Calculated properties

Task: estimate the r²SCAN+rVV10 result for NaPd<sub>2</sub>AlO<sub>6</sub> (space group R3, rhombohedral).
Answer: magnetic moment 0.00 μB per atom

Q: What does r²SCAN+U give for CsNa<sub>2</sub>FeF<sub>6</sub> (space group R-3, rhombohedral)?
A: The magnetic moment is 0.00 μB per atom.

Q: What does r2SCAN give for lithium metaborate (space group R-3, rhombohedral)?
A: The magnetic moment is 0.00 μB per atom.

Q: What does PBE give for Zr3Pt (space group Pm-3n)?
A: The magnetic moment is 0.00 μB per atom.

Task: estimate the r2SCAN result for Sr<sub>4</sub>FeOS<sub>4</sub> (space group Cmc2<sub>1</sub>, orthorhombic).
Answer: magnetic moment 0.00 μB per atom

Q: What does r2SCAN give for MnFeIrO<sub>4</sub> (space group Imma, orthorhombic)?
A: The magnetic moment is 0.00 μB per atom.

Task: estimate the r²SCAN+rVV10 result for K3Au(N3)2 (space group P-3m1).
Answer: magnetic moment 0.00 μB per atom

Q: What does r2SCAN give for Ti<sub>2</sub>OsPt<sub>3</sub>Zn<sub>2</sub> (space group R3m, rhombohedral)?
A: The magnetic moment is 0.00 μB per atom.